formula, space group, system, measured, method, remark, result
Al5Ru, No. 123, -, -, DFT (LDA), -, density of states within about 0.2 eV of the Fermi level 0.308 states/eV per atom
MgSiO3 post-perovskite, No. 63, under uniaxial strain of +2% in the [010] direction, "unstrained MgSiO3 (enstatite, Pbca): band gap = 8.8 eV (300 K, normal-incidence specular reflectance)", AM05, -, calculated band gap 4.9 eV
AgCuSr, No. 187, -, -, DFT (r2SCAN), -, "density of states within about 0.2 eV of the Fermi level 0.391 states/eV per atom; Drude plasma energy (mean over directions) 5.269 eV; Drude plasma energy (in the basal plane) 5.691 eV; Drude plasma energy (along c) 4.302 eV; resistivity times mean free path, ρλ (mean over directions) 15.35 10⁻¹⁶ Ω m²; resistivity times mean free path, ρλ (in the basal plane) 13.38 10⁻¹⁶ Ω m²"
Sn2Si3C4Ge, No. 160, P = 1.5 GPa, -, HSEsol, -, density of states within about 0.2 eV of the Fermi level 0.085 states/eV per atom
PdFe4Hf, No. 216, -, -, MACE-MPA-0 (machine-learned potential), -, volume 14 Å³/atom
Ti2SrC2, No. 139, -, -, SCAN, doubtful: it includes the strain energy of another functional's geometry, formation energy -0.3 eV/atom
Al3MgBa, No. 119, -, -, DFT (r2SCAN), -, lattice constant a 4.626 Å; lattice constant c 11.78 Å; density 3.195 g/cm³; mean distance to the nearest neighbour 2.910 Å; shortest distance from Ba to its first shell of neighbours 3.537 Å; longest distance from Ba to its first shell of neighbours 3.745 Å
KCsBrI, No. 160, "+2% strain along the [0001] axis, no transverse cell relaxation", -, hybrid DFT (HSE06), -, calculated band gap 4.7 eV